Calculated properties

formula & case & functional & remark & result \\
\hline
the gas-phase ligand exchange ScBr3 + Al(N(CH3)2)3 → Sc(N(CH3)2)Br2 + Al(N(CH3)2)2Br & - & ωB97M-V//ωB97X-D3(BJ) & not checked against measurements & reaction enthalpy at 298 K -4.4 kJ/mol; Gibbs energy of reaction at 100 °C and 1 bar -13.6 kJ/mol; Gibbs energy of reaction at 200 °C and 1 bar -16.0 kJ/mol; Gibbs energy of reaction at 300 °C and 1 bar -18.3 kJ/mol; Gibbs energy of reaction at 400 °C and 1 bar -20.6 kJ/mol \\
IrCl(CO)3 + SiH2Cl2 → IrH(SiHCl2)Cl(CO)3 (gas phase, oxidative addition) & - & CCSD(T)//ωB97X-D3(BJ) & the same calculation in ωB97M-V missed its lab check on transition metals' reaction enthalpies & reaction enthalpy at 298 K -72.8 kJ/mol \\
RhCl3 + Si2H6 → Rh(SiH3)2Cl3 (gas phase, oxidative addition) & - & CCSD(T)//ωB97X-D3(BJ) & the same calculation in ωB97M-V missed its lab check on transition metals' reaction enthalpies; a ground state's spin is unsure; a species has a lower, rearranged form; an atom bridges the metal and another atom in the product; a species is a high-lying triplet, not what would really form & reaction enthalpy at 298 K -113.6 kJ/mol \\
addition CrO2Cl2(g) + HI(g) → CrO(OH)Cl2I(g) & - & ωB97M-V//ωB97X-D3(BJ) & not checked against measurements; hybrids probably favor this open-shell state too much & reaction enthalpy at 298 K -47.7 kJ/mol; Gibbs energy of reaction at 100 °C and 1 bar -2.2 kJ/mol; Gibbs energy of reaction at 200 °C and 1 bar 10.2 kJ/mol; Gibbs energy of reaction at 300 °C and 1 bar 22.6 kJ/mol; Gibbs energy of reaction at 400 °C and 1 bar 34.8 kJ/mol \\
the gas-phase insertion Si(CH3)4 + GeH2 → CH3GeH2Si(CH3)2CH3 & - & CCSD(T)//ωB97X-D3(BJ) & - & reaction enthalpy at 298 K -159.2 kJ/mol \\
the gas-phase protolysis Ga(C2H5)2(OH) + H2O → Ga(C2H5)(OH)2 + C2H6 & - & PBE0-D3(BJ)//ωB97X-D3(BJ) & - & reaction enthalpy at 298 K -78.6 kJ/mol \\
gas-phase reaction B(CH3)2(NH2) + NH3 → B(CH3)(NH2)2 + CH4 & - & ωB97M-V//ωB97X-D3(BJ) & - & reaction enthalpy at 298 K -89.8 kJ/mol; Gibbs energy of reaction at 100 °C and 1 bar -86.4 kJ/mol; Gibbs energy of reaction at 200 °C and 1 bar -85.6 kJ/mol; Gibbs energy of reaction at 300 °C and 1 bar -84.7 kJ/mol; Gibbs energy of reaction at 400 °C and 1 bar -83.9 kJ/mol \\
gas-phase reaction RuCp2 + Si(NH2)(OSiH3)3 → Ru(NH2)Cp + Si(OSiH3)3(cyclo[CHCHCHCHCH]) & second reactant: a molecular model of an amino group on oxide; surface modeled: silicon oxynitride & PW6B95-D3(BJ)//ωB97X-D3(BJ) & not checked against measurements & reaction enthalpy at 298 K 337.2 kJ/mol \\
ScHBr2 + AlH3 → ScH2Br + AlH2Br (gas-phase ligand exchange) & - & ωB97M-V//ωB97X-D3(BJ) & not checked against measurements & reaction enthalpy at 298 K 61.5 kJ/mol; Gibbs energy of reaction at 100 °C and 1 bar 56.3 kJ/mol; Gibbs energy of reaction at 200 °C and 1 bar 54.4 kJ/mol; Gibbs energy of reaction at 300 °C and 1 bar 52.4 kJ/mol; Gibbs energy of reaction at 400 °C and 1 bar 50.3 kJ/mol \\
gas-phase protolysis Ni(CH2CHCH2)Cp + HBr → NiCpBr + CH3CHCH2 & - & PBE0-D3(BJ)//ωB97X-D3(BJ) & the same calculation in ωB97M-V missed its lab check on transition metals' reaction enthalpies & reaction enthalpy at 298 K -91.4 kJ/mol \\
gas-phase protolysis Cu(hfac)(cod) + HI → Cu(cod)I + Hhfac & Hhfac: hexafluoroacetylacetone (enol), cod: 1,5-cyclooctadiene, hfac: hexafluoroacetylacetonate & ωB97M-V//ωB97X-D3(BJ) & this method missed its lab check on transition metals' reaction enthalpies & reaction enthalpy at 298 K -11.3 kJ/mol; Gibbs energy of reaction at 100 °C and 1 bar -30.6 kJ/mol; Gibbs energy of reaction at 200 °C and 1 bar -35.9 kJ/mol; Gibbs energy of reaction at 300 °C and 1 bar -41.1 kJ/mol; Gibbs energy of reaction at 400 °C and 1 bar -46.1 kJ/mol \\
gas-phase reaction IrH(PF3)4 + HCl → IrCl(PF3)4 + H2 & - & PBE0-D3(BJ)//ωB97X-D3(BJ) & the same calculation in ωB97M-V missed its lab check on transition metals' reaction enthalpies & reaction enthalpy at 298 K 25.6 kJ/mol \\